{"compound": "monoclinic Br6CdGe2", "space_group": "C2/m", "method": "rev-vdW-DF2", "volume [Å^3/atom]": 29.5}
{"compound": "hexagonal CsKPRb", "space_group": "P63mc", "method": "DFT (LDA)", "volume [Å^3/atom]": 36.3}
{"compound": "hexagonal CHfNbS", "space_group": "P63mc", "method": "PBEsol+DMFT", "long-time d-shell moment in the paramagnet (maximum over sites) [μ_B]": 0.106, "highest instantaneous on-site magnetic moment of the d electrons [μ_B]": 1.683, "effective mass enhancement": 1.073}
{"compound": "cubic Cl6NaRb2Sm", "space_group": "Fm-3m", "system": "using the Cs2NaSmCl6 cell parameters", "method": "DFT (r2SCAN)", "magnetic moment per atom [μB per atom]": 0.50}